{"compound": "GaPtIrFe", "space_group": "F-43m", "method": "GGA-PBEsol", "formation enthalpy [eV per atom]": -0.21}
{"compound": "Pt4NiGa", "space_group": "Cmmm", "system": "spins ferromagnetic", "method": "BLYP", "remark": "doubtful: it includes the strain energy of another functional's geometry", "formation enthalpy [eV per atom]": -0.16}
{"compound": "SiZr3SnO10", "space_group": "R3m", "method": "GGA-PBEsol", "formation enthalpy [eV per atom]": -2.75}
{"compound": "Mn3MgSSe3", "space_group": "P3m1", "method": "WC", "remark": "doubtful: it includes the strain energy of another functional's geometry", "formation enthalpy [eV per atom]": -0.46}
{"compound": "Zn2Pd2AgAu2", "space_group": "C2/m", "method": "PET-OMat-S (machine-learned potential)", "formation enthalpy [eV per atom]": -0.27}
{"compound": "Ru2PtAl3", "space_group": "Cmmm", "method": "GGA-PBEsol", "formation enthalpy [eV per atom]": -0.86}
{"compound": "SnIn3Pd12", "space_group": "P4/mmm", "method": "SevenNet-l3i5 (machine-learned potential)", "formation enthalpy [eV per atom]": -0.46}
{"compound": "NaCl-type mercury selenide", "system": "starting from the halite prototype", "method": "PET-OMat-S (machine-learned potential)", "formation enthalpy [eV per atom]": -0.04, "measured": "HgSe (F-43m): formation enthalpy -59.5 kJ/mol (298 K)"}
{"compound": "ZnNiCoTi", "space_group": "F-43m", "method": "GAM", "formation enthalpy [eV per atom]": -0.23}
{"compound": "PdCoSrO6", "space_group": "P-31m", "method": "GGA-PBEsol", "formation enthalpy [eV per atom]": -1.14}
{"compound": "Co4V3Ge2Si2", "space_group": "Immm", "method": "r²SCAN", "formation enthalpy [eV per atom]": -0.29}
{"compound": "PtAs", "space_group": "P63/mmc", "method": "RPA@r2SCAN", "formation enthalpy [eV per atom]": -0.22}
{"compound": "Ni2TiHfSi2", "space_group": "Amm2", "method": "LDA", "remark": "doubtful: it includes the strain energy of another functional's geometry", "formation enthalpy [eV per atom]": -0.38}
{"compound": "Zn5SnSe4Te2", "space_group": "Pmm2", "method": "PET-OMAD-S (machine-learned potential)", "formation enthalpy [eV per atom]": -0.15}
{"compound": "SnB2TiO6", "space_group": "R-3", "method": "r²SCAN", "formation enthalpy [eV per atom]": -2.54}
{"compound": "Co3Cr", "space_group": "Pm-3m", "method": "r²SCAN", "formation enthalpy [eV per atom]": 0.33}
{"compound": "NiPd3Co", "space_group": "Cm", "method": "MACE-MPA-0 (machine-learned potential)", "formation enthalpy [eV per atom]": 0.04}
{"compound": "MgAuP", "space_group": "P63/mmc", "method": "LDA", "formation enthalpy [eV per atom]": -0.28}
{"compound": "Nb3TeSe5", "space_group": "Cm", "method": "rVV10", "formation enthalpy [eV per atom]": -0.73}
{"compound": "ordered WSi1.5Ge0.5", "space_group": "Amm2", "method": "AM05", "formation enthalpy [eV per atom]": -0.37}
{"compound": "Cd4HgS4Te", "space_group": "Cm", "method": "r²SCAN", "formation enthalpy [eV per atom]": -0.63}
{"compound": "C10H4O2S4", "space_group": "P-1", "method": "r2SCAN+D3(BJ)", "formation enthalpy [eV per atom]": -0.13}
{"compound": "InSc2YC", "space_group": "P4/mmm", "method": "WC", "remark": "doubtful: it includes the strain energy of another functional's geometry", "formation enthalpy [eV per atom]": -0.67}
{"compound": "Pb2NaF5", "space_group": "I4/mmm", "method": "rev-vdW-DF2", "formation enthalpy [eV per atom]": -2.41}